Simulation summary

V6Cr5Ru [Immm] was studied in DFT-r2SCAN, where its number of electrons in occupied 3d states per V atom equals 3.9, its E_F-referenced center of mass of the occupied V 3d partial DOS equals -1.70 eV, its number of electrons in occupied 3d states per Cr atom equals 5.2, its E_F-referenced center of mass of the occupied Cr 3d partial DOS equals -1.65 eV, its number of electrons in occupied 4d states per Ru atom equals 7.3 and its E_F-referenced center of mass of the occupied Ru 4d partial DOS equals -3.16 eV.
C16H13BrO4 [P-1] was studied in r2SCAN+rVV10, where its number of electrons in occupied 4p states per Br atom equals 5.0 and its mean energy of the filled bromine 4p states measured from the valence band edge equals -2.46 eV.
LaIrAl3 [I4mm] was studied in DFT-r2SCAN, where its number of electrons in occupied 5d states per La atom equals 2.1, its E_F-referenced center of mass of the occupied La 5d partial DOS equals -2.30 eV, its number of electrons in occupied 4f states per La atom equals 0.2, its E_F-referenced center of mass of the occupied La 4f partial DOS equals -1.62 eV, its number of electrons in occupied 5d states per Ir atom equals 8.2 and its E_F-referenced center of mass of the occupied Ir 5d partial DOS equals -2.71 eV.
Within r2SCAN+U, BaGdNiFeO5 [P4mm] is found to have a number of electrons in occupied 5p states per Ba atom of 5.9, a mean energy of the filled barium 5p states measured from the valence band edge of -11.98 eV, a number of electrons in occupied 5d states per Gd atom of 1.2, a mean energy of the filled gadolinium 5d states measured from the valence band edge of -3.77 eV, a number of electrons in occupied 4f states per Gd atom of 7.1 and a mean energy of the filled gadolinium 4f states measured from the valence band edge of -3.47 eV.
Ca3Pd7Zn2 [R-3m] was studied in DFT-r2SCAN, where its number of electrons in occupied 4d states per Pd atom equals 9.5, its E_F-referenced center of mass of the occupied Pd 4d partial DOS equals -2.82 eV, its number of electrons in occupied 3d states per Zn atom equals 10 and its E_F-referenced center of mass of the occupied Zn 3d partial DOS equals -7.34 eV.
Within DFT-r2SCAN, Zr3Ni [P4/mmm] is found to have a number of electrons in occupied 4d states per Zr atom of 3.1, an E_F-referenced center of mass of the occupied Zr 4d partial DOS of -1.62 eV, a number of electrons in occupied 3d states per Ni atom of 8.8 and an E_F-referenced center of mass of the occupied Ni 3d partial DOS of -2.16 eV.
Within r2SCAN+rVV10, C22H18Cl2N2Pd [P-1] is found to have a number of electrons in occupied 2p states per N atom of 3.5, a mean energy of the filled nitrogen 2p states measured from the valence band edge of -5.44 eV, a number of electrons in occupied 1s states per H atom of 0.7, a mean energy of the filled hydrogen 1s states measured from the valence band edge of -5.89 eV, a number of electrons in occupied 4d states per Pd atom of 8.7 and a mean energy of the filled palladium 4d states measured from the valence band edge of -1.59 eV.
Sr2FeO3S [P4/nmm] was studied in DFT-r2SCAN, where its number of electrons in occupied 3d states per Fe atom equals 5.8, its E_F-referenced center of mass of the occupied Fe 3d partial DOS equals -4.91 eV, its number of electrons in occupied 2p states per O atom equals 5.1, its E_F-referenced center of mass of the occupied O 2p partial DOS equals -3.09 eV, its number of electrons in occupied 3p states per S atom equals 5.1 and its E_F-referenced center of mass of the occupied S 3p partial DOS equals -1.65 eV.
Within DFT-r2SCAN, Np2Rh2In [P4/mbm] is found to have a number of electrons in occupied 5s states per In atom of 1.1, an E_F-referenced center of mass of the occupied In 5s partial DOS of -5.80 eV, a number of electrons in occupied 5p states per In atom of 1.8 and an E_F-referenced center of mass of the occupied In 5p partial DOS of -2.40 eV.
Zr2Ga [I4/mcm] was studied in DFT-r2SCAN, where its number of electrons in occupied 4d states per Zr atom equals 3.0, its E_F-referenced center of mass of the occupied Zr 4d partial DOS equals -1.06 eV, its number of electrons in occupied 4s states per Ga atom equals 1.1, its E_F-referenced center of mass of the occupied Ga 4s partial DOS equals -6.29 eV, its number of electrons in occupied 4p states per Ga atom equals 2.5 and its E_F-referenced center of mass of the occupied Ga 4p partial DOS equals -1.96 eV.
Y2Cr2C3 [C2/m] was studied in DFT-r2SCAN, where its number of electrons in occupied 4d states per Y atom equals 2.0, its number of electrons in occupied 3d states per Cr atom equals 5.0, its E_F-referenced center of mass of the occupied Cr 3d partial DOS equals -2.76 eV, its number of electrons in occupied 2p states per C atom equals 3.2 and its E_F-referenced center of mass of the occupied C 2p partial DOS equals -3.59 eV.
LaZn5Ga7 [Imm2] was studied in DFT-r2SCAN, where its number of electrons in occupied 5d states per La atom equals 2.6, its E_F-referenced center of mass of the occupied La 5d partial DOS equals -2.94 eV, its number of electrons in occupied 4f states per La atom equals 0.2, its E_F-referenced center of mass of the occupied La 4f partial DOS equals -1.23 eV, its number of electrons in occupied 3d states per Zn atom equals 9.9 and its E_F-referenced center of mass of the occupied Zn 3d partial DOS equals -8.04 eV.
Within r2SCAN+U, CeGdCl3 [C2/m] is found to have a number of electrons in occupied 4f states per Gd atom of 7.1, a mean energy of the filled gadolinium 4f states measured from the valence band edge of -6.32 eV, a number of electrons in occupied 3p states per Cl atom of 5.4 and a mean energy of the filled chlorine 3p states measured from the valence band edge of -5.73 eV.
Within DFT-r2SCAN, TmScO2Te [P21/m] is found to have a number of electrons in occupied 5s states per Te atom of 1.7, a mean energy of the filled tellurium 5s states measured from the valence band edge of -10.82 eV, a number of electrons in occupied 5p states per Te atom of 4.8 and a mean energy of the filled tellurium 5p states measured from the valence band edge of -2.23 eV.
MoFePt2 [I4/mmm] was studied in DFT-r2SCAN, where its number of electrons in occupied 4d states per Mo atom equals 5.3, its E_F-referenced center of mass of the occupied Mo 4d partial DOS equals -3.21 eV, its number of electrons in occupied 3d states per Fe atom equals 6.5, its E_F-referenced center of mass of the occupied Fe 3d partial DOS equals -3.48 eV, its number of electrons in occupied 5d states per Pt atom equals 8.9 and its E_F-referenced center of mass of the occupied Pt 5d partial DOS equals -4.48 eV.
BaAg3Bi2 [C2/m] was studied in r2SCAN+rVV10, where its number of electrons in occupied 6p states per Bi atom equals 4.2 and its E_F-referenced center of mass of the occupied Bi 6p partial DOS equals -2.49 eV.
Hf3Rh2CuZn3 [P-62m] was studied in DFT-r2SCAN, where its number of electrons in occupied 5d states per Hf atom equals 3.2, its E_F-referenced center of mass of the occupied Hf 5d partial DOS equals -2.55 eV, its number of electrons in occupied 4d states per Rh atom equals 8.4, its E_F-referenced center of mass of the occupied Rh 4d partial DOS equals -3.19 eV, its number of electrons in occupied 3d states per Cu atom equals 9.7 and its E_F-referenced center of mass of the occupied Cu 3d partial DOS equals -3.36 eV.
Pa2O4S [R-3m] was studied in DFT-r2SCAN, where its number of electrons in occupied 3p states per S atom equals 4.5 and its mean energy of the filled sulfur 3p states measured from the valence band edge equals -1.49 eV.
HgHfS2 [P3m1] was studied in r2SCAN+rVV10, where its number of electrons in occupied 5d states per Hg atom equals 10, its mean energy of the filled mercury 5d states measured from the valence band edge equals -5.26 eV, its number of electrons in occupied 5d states per Hf atom equals 2.6, its number of electrons in occupied 3p states per S atom equals 4.6 and its mean energy of the filled sulfur 3p states measured from the valence band edge equals -3.67 eV.
Within DFT-r2SCAN, La2Cu3In5 [Ibam] is found to have a number of electrons in occupied 5d states per La atom of 2.2, an E_F-referenced center of mass of the occupied La 5d partial DOS of -1.90 eV, a number of electrons in occupied 4f states per La atom of 0.1, an E_F-referenced center of mass of the occupied La 4f partial DOS of -1.41 eV, a number of electrons in occupied 3d states per Cu atom of 9.7 and an E_F-referenced center of mass of the occupied Cu 3d partial DOS of -3.03 eV.
Within r2SCAN+rVV10, CuAu-ordered InGaSb2 [P-4m2] is found to have a number of electrons in occupied 5s states per Sb atom of 1.4, a mean energy of the filled antimony 5s states measured from the valence band edge of -9.56 eV, a number of electrons in occupied 5p states per Sb atom of 3.4 and a mean energy of the filled antimony 5p states measured from the valence band edge of -2.82 eV.
Within r2SCAN+rVV10, CuInHfTe3 [P21/m] is found to have a number of electrons in occupied 5s states per Te atom of 1.7, a mean energy of the filled tellurium 5s states measured from the valence band edge of -11.70 eV, a number of electrons in occupied 5p states per Te atom of 4.5 and a mean energy of the filled tellurium 5p states measured from the valence band edge of -3.27 eV.
LaHS [P63/mmc] was studied in DFT-r2SCAN, where its number of electrons in occupied 5d states per La atom equals 1.8, its number of electrons in occupied 4f states per La atom equals 0.2, its mean energy of the filled lanthanum 4f states measured from the valence band edge equals -0.83 eV, its number of electrons in occupied 1s states per H atom equals 1.1, its mean energy of the filled hydrogen 1s states measured from the valence band edge equals -1.42 eV and its number of electrons in occupied 3p states per S atom equals 4.7.
Pa2Sn2Se7 [Imm2] was studied in r2SCAN+rVV10, where its number of electrons in occupied 6d states per Pa atom equals 2.7, its number of electrons in occupied 5f states per Pa atom equals 1.6, its mean energy of the filled protactinium 5f states measured from the valence band edge equals -1.67 eV, its number of electrons in occupied 5s states per Sn atom equals 1.8, its mean energy of the filled tin 5s states measured from the valence band edge equals -5.70 eV and its number of electrons in occupied 5p states per Sn atom equals 1.7.